Calculated properties

We ran HSE06 on substitutional W on the Ta site (W<sub>Ta</sub>) in orthorhombic sodium tantalum oxide NaTa<sub>3</sub>O<sub>8</sub> [#72] (site 8j at 0.24 0.26 0) and found that its transition level above valence band (+1/0) is 3.20 eV and its transition level below conduction band (+1/0) is 1.03 eV. We ran CCSD(T) embedded in RPA+ on a neutral F vacancy in RbF (rock-salt, charge 0, unpaired electrons: 1) (remark: not checked against measurements) and found that its formation energy (against half a free F2 molecule) is 6.54 eV. We ran r2SCAN+rVV10 with HSE06 band edges on a S self-interstitial (S<sub>i</sub>) in wurtzite CdS and found that its zero phonon line (electron capture at charge +1) is 1.57 eV, its relaxation energy (electron capture at charge +1) is 0.46 eV, its emission peak if radiative (electron capture at charge +1) is 1.11 eV and its emission width at 300 K (electron capture at charge +1) is 0.39 eV. We ran r²SCAN on a dilute solid solution of phosphorus in hexagonal vanadium aluminum carbide V<sub>12</sub>Al<sub>3</sub>C<sub>8</sub> [#193] (remark: it replaces Al) and found that its heat of solution at saturation is 1.13 eV and its change of volume is -3.7 Å³ per solute atom. When a Li vacancy (V<sub>Li</sub>) in ilmenite-type LiNbO<sub>3</sub> is calculated with r2SCAN with HSE06 band edges, the unpaired electrons (charge +2) is 1, the unpaired electrons (charge +1) is 0.00 and the unpaired electrons (charge -1) is 0.00. We ran r2SCAN with HSE06 band edges on Li on Mg's site in Ba3MgNb2O9 [P-3m1] and found that its unpaired electrons (charge +2) is 1, its unpaired electrons (charge +1) is 0.00 and its unpaired electrons (charge -1) is 0.00. We ran r2SCAN with HSE06 band edges on an O self-interstitial (O<sub>i</sub>) in theta-Al<sub>2</sub>O<sub>3</sub> (remark: further charges may be stable) and found that its transition level above valence band (0/-1) is 3.19 eV, its transition level below conduction band (0/-1) is 3.37 eV, its transition level above valence band (-1/-2) is 3.41 eV and its transition level below conduction band (-1/-2) is 3.15 eV. We ran r²SCAN on orthorhombic Sr<sub>2</sub>Si<sub>5</sub>N<sub>8</sub> (010) [#31] (Si termination above 2 N) and found that its outer atoms move out from slab middle (Si) is 0.03 Å. We ran r2SCAN+rVV10 with HSE06 band edges on an In vacancy (V<sub>In</sub>) in monoclinic Li<sub>2</sub>In<sub>2</sub>SiSe<sub>6</sub> [#9] (site 4a at 0.34 0.07 0.01, in the growth that favours it most) (remark: further charges may be stable) and found that its formation energy with Fermi level in mid gap is 2.04 eV. When an O vacancy (V<sub>O</sub>) in monoclinic La<sub>2</sub>AgP<sub>2</sub>O [#12] is calculated with r2SCAN with HSE06 band edges (remark: further charges may be stable), the unpaired electrons (charge +1) is 1. When a dilute Nb solute on Fe's site in tetragonal Fe2B [I4/mcm] is calculated with r²SCAN, the heat of solution at saturation is 1.86 eV, the change of volume is 6.9 Å³ per solute atom and the solute moment is -0.2 μB. When V<sub>In</sub>-mediated Mg<sub>In</sub> diffusion in indium phosphide InP (q=-4) is calculated with CCSD(T) embedded in RPA+ (remark: The guest and the vacancy have formal charges of one sign, so they may repel, and be kept together only by the definition; In r2SCAN a form with the empty site further from the guest, or the host further rearranged, lies up to 0.2 eV below the lowest compact form; The region's orbitals weren't clearly set apart from the rest in both structures, so the two regions may not be alike; this method missed its lab check), the migration barrier (in all three dimensions) is 1.66 eV. We ran r2SCAN+rVV10 on orthorhombic iron vanadium telluride FeVTe<sub>2</sub> [#53] and found that its sizes of spin moments (with spin-orbit coupling, Fe) is 2.88 μB and its sizes of spin moments (with spin-orbit coupling, V) is 2.09 μB. We ran r2SCAN+rVV10 with HSE06 band edges on a Li self-interstitial (Li<sub>i</sub>) in rhombohedral cesium lithium scandium chloride Cs<sub>2</sub>LiScCl<sub>6</sub> [#166] (in the growth that favours it most) (remark: further charges may be stable) and found that its formation energy with Fermi level in mid gap is -0.93 eV. We ran r²SCAN on orthorhombic ZrMo<sub>2</sub>O<sub>8</sub> (010) (half a layer of O termination above O, Mo, 2 O, Zr, half a layer of O and O) and found that its filled surface states above valence top is 1.46 eV and its tensile surface stress averaged over directions is 0.2 N/m. We ran r2SCAN on a learned potential's paths on Mg vacancy migration in orthorhombic magnesium vanadium oxide Mg<sub>3</sub>V<sub>2</sub>O<sub>8</sub> [#64] (ion charge: 2, path: the easiest that leads in all three directions) and found that its migration barrier in all three directions is 1.55 eV.